Calculated properties

According to r²SCAN, a neutral O vacancy defect (VO) in scandium oxide fluoride (ScOF) (Fddd, no. 70) (48-atom supercell) has a calculated largest spacing between adjacent energy levels near the Fermi level of 3.794 eV and a calculated HOMO-LUMO gap of 1.427 eV.
According to r²SCAN+rVV10, neutral H at an interstitial site (H_i) in MnGeCl4 (C2/m, no. 12) (36-atom supercell) has a calculated largest spacing between adjacent energy levels near the Fermi level of 2.649 eV and a calculated HOMO-LUMO gap of 0.000 eV.